First-principles data

[r2SCAN+rVV10] orthorhombic AgAlO₂: G-modulus = 32 GPa, Young's modulus (Y) = 87 GPa
[r2SCAN+rVV10] Ag2W5S12 (P2), neutral W vacancy, W-rich: formation energy = 2.90 eV
[DD-RSH-CAM with spin-orbit coupling] SrO3 (Aea2): calculated band gap = 7.30 eV
[DFT-r2SCAN] Ba6Ti4Nb4O19 (Fmm2): bulk elastic modulus = 133 GPa
[DFT-HSE06] mercury molybdenum telluride (HgMo₂Te₄) (P3̄m1): calculated band gap = 1.26 eV
[DFT-r2SCAN] cobalt gold aluminum silicide (Co₂Au₄Al₂Si) (I4/mmm): formation enthalpy = -0.29 eV/atom
[G₀W₀@r2SCAN] As₂BeSi₃ (Cmc2₁), start: r²SCAN: min. Eg^dir (G0W0, r2SCAN start) = 1.58 eV, energy difference between the lowest direct and fundamental quasiparticle gaps (G₀W₀, r²SCAN starting point) = 0.03 eV
[DFT-HSE06] strontium telluride (SrTe₂) (I4/mcm): calculated direct gap Eg^dir = 2.07 eV, calculated SOC-corrected band gap = 0.83 eV
[BEEF-vdW] intermetallic LaAl₄ (I4/mmm), compare: mixture: E_f (BEEF-vdW) = -0.352 eV/atom, BEEF-vdW ensemble spread in E_form = 0.096 eV/atom, uncertainty in the energy above the competing-phase mixture = 30 meV per atom, fraction of the ensemble in which it is lower in energy than the mixture of competing phases = 32 % [experiment: LaAl4 (phase not stated): formation enthalpy -42.2 kcal/mol (298 K)]
[r2SCAN+rVV10] FMoO₂₇S₄Te₇ (P1): bulk elastic modulus = 34 GPa
[DFT-r2SCAN] zirconium antimonide (ZrSb) (Cmcm): formation enthalpy = -0.64 eV/atom
[r2SCAN+rVV10] calcium oxide (CaO₃) (P4̄2₁m): bulk elastic modulus = 98 GPa
[DFT-PBEsol] lanthanum germanide (La₃Ge₂) (R3̄): G-modulus = 22 GPa, Young's modulus (Y) = 57 GPa
[revTPSS] GeNbSb (P4/nmm), H interstitial (Hᵢ): M_tot(host cell + one H atom) − M_tot(host cell) = 0.00 μ_B
[DFT-r2SCAN] intermetallic Co₁₂Ni₁₇ (I4̄3m): bulk elastic modulus = 213 GPa
[r2SCAN+U] magnesium cobalt aluminum oxide (MgCo₂Al₆O₁₂) (I4₁/amd), neutral O vacancy (VO), O-rich: formation energy = 6.68 eV